{"formula": "(2×1)-O on Mo(110), 0.5 ML, threefold hollow adsorption", "case": "band of the up-and-down vibration of H bonded to three Mo (mixed with the in-plane vibration of H bonded to three Mo; one mode per cell) at the reacting site after the step N2H4 → NHNH2* + H* (N2H4 dissociates at a bond to H), simulation cell of 1.1 nm²", "xc": "r2SCAN+rVV10", "remark": "not checked against measurements; the product may have lower forms", "out-of-plane IR intensity per cell [km/mol]": 1.9}
{"formula": "otherwise pristine 2×1-reconstructed silicon (001) surface", "case": "band of the scissor of SiH2 bonded to two Ge (one mode per cell) at the reacting site before the step SiH2* → SiH* + H* (bridging neighbouring atoms of two dimers in one row (Ge and Ge)), simulation cell of 2.4 nm²", "xc": "DFT-PBEsol", "remark": "not checked against measurements", "out-of-plane IR intensity per cell [km/mol]": 44}